compound, system, method, remark, "E_B(Al 2p, with defect) − E_B(Al 2p, same atom without defect) [eV]"
Al0.25Ga0.75N/GaN(0001) with the Al0.25Ga0.75N coherently strained to the substrate, Al atom (bonded to 1 H at 1.76 Å and 4 N at 1.93 to 2.00 Å; bonded to the added H; 1.6 Å into the Al0.25Ga0.75N from the interface at the Ga face (0001) of GaN) at interstitial H (charge -1; 2.3 Å into the Al0.25Ga0.75N from the interface at the Ga face (0001) of GaN) in a stack, HSE06 ΔSCF, atoms' shifts narrowly missed their lab check; one small model of the interface; the alloy is an ordered stand-in; the frozen core made Al's shifts 12% off in test molecules, -0.65